compound & case & method & remark & result \\
\hline
gaseous GeH3(OH)⁻ & doublet, anion of: hydroxygermane & ωB97X-D3(BJ) & the ion is at best metastable & Hirshfeld partial charge on germanium -0.13 e; min. Hirshfeld charge, single terminal H on central Ge -0.18 e; maximum partial charge (Hirshfeld) of any monatomic H ligand on the central Ge -0.14 e; OH group charge (Hirshfeld) -0.41 e; spin population (Hirshfeld) of the germanium atom 0.58; minimum Hirshfeld spin population on a terminal H atom bonded to the central Ge 0.02 \\
gaseous GeCl2(py)⁺ & doublet, cation of: dichloro(pyridine)germanium & ωB97X-D3(BJ) & - & Hirshfeld partial charge on germanium 0.49 e; Hirshfeld charge on each Cl atom -0.03 e; Hirshfeld charge on the pyridine ligand 0.57 e; spin population (Hirshfeld) of the germanium atom 0.61; Hirshfeld spin on each Cl 0.15; Hirshfeld spin population on the pyridine ligand 0.10 \\